ordered Ga$_{0.4}$Al$_{0.6}$As in Cm was studied in r2SCAN, where its length of lattice vector a equals 13.31 Å, its b-axis lattice constant equals 4.014 Å and its c equals 9.827 Å.
A neutral K monovacancy (V$_{K}$) in KSO$_{4}$ in P-1 (pure-element reservoirs, 24-atom supercell) was studied in PBEsol, where its defect formation enthalpy ΔH$_{f}$ equals 5.49 eV.
Pb-site Bi (Bi$_{Pb}$) in BaCaPb in Pnma (on 1 of 8 sublattice sites) was studied in PET-OMat-S (machine-learned potential), where its substitution energy E$_{sub}$ equals -0.65 eV.
Within optB88-vdW, Pt-site Ga (Ga$_{Pt}$) (next to 6 Se) in PtSeTe in C2/m (on 1 of 12 sublattice sites) is found to have a DOS within ~0.4 eV of E$_{F}$ of 0.288 states/eV per atom.
Within SevenNet-0+D3(BJ) (machine-learned potential), a (010) slab of La$_{4}$N$_{2}$O$_{3}$ in C2/m (d$_{slab}$ = 3.7 Å) is found to have a specific surface energy of 0.91 J/m².
A neutral S monovacancy (V$_{S}$) (next to 3 Al and 1 Ga) in GaAlS$_{3}$ in Cmc2$_{1}$ (30-atom simulation cell) was studied in HSE06+D3(BJ), where its calculated maximum gap around the Fermi energy equals 3.007 eV and its calculated electronic gap between occupied and empty levels equals 3.007 eV.
InGa$_{6}$P$_{2}$As$_{5}$ in Imm2 was studied in r2SCAN, where its calculated maximum gap around the Fermi energy equals 0.982 eV and its calculated electronic gap between occupied and empty levels equals 0.982 eV.
Pb-site Nb (Nb$_{Pb}$) in rock-salt lead monotelluride in Fm-3m (on 1 of 16 sublattice sites) was studied in r2SCAN, where its length of lattice vector a equals 6.498 Å, its ⟨d⟩ from the doped site to its 6 NNs equals 3.046 Å and its volumetric strain based on volume per atom equals -1.721 %.